Computed values

crystal	symmetry	case	functional	electronic DOS in a window of about ±0.2 eV centered on the Fermi energy [states/eV per atom]
PtNi3Ge4	Cmmm, no. 65	under 4 GPa	PBE	0.469